Calculated properties

Calculations on 2H-CuAlO2 [P63/mmc] with r2SCANh yield a calculated direct band gap of 3.773 eV.